First-principles data

Formula	Space group	System	Theory	Remark	Initial-state Si 2p core-level binding energy shift relative to the pristine crystal for an atom 1.3 Å from the defect center [eV]	Initial-state Si 2p core-level binding energy shift relative to the pristine crystal for an atom 1.6 Å from the defect center [eV]	Mean Si 2p BE shift vs. defect-free bulk in the initial-state approximation (2 atoms 2.8 Å from the defect centre, lower-valued of 2 groups at this distance) [eV]	Initial-state Si 2p core-level binding energy shift relative to the pristine crystal for an atom 2.8 Å from the defect center (higher value of 2 inequivalent site types at that distance) [eV]	Initial-state Si 2p core-level binding energy shift relative to the pristine crystal for an atom 2.9 Å from the defect center [eV]	Initial-state Si 2p core-level binding energy shift relative to the pristine crystal for an atom 3.3 Å from the defect center [eV]
4H-SiC	P63mc	F on C's site next to Si on C's site, 4H polytype, charge +3, on the C site with 4 Si at 1.89 Å	r2SCAN	such values missed their lab check; the frozen core may make Si's shifts 10 to 20% too large	1.63	-1.39	0.56	2.01	2.03	2.06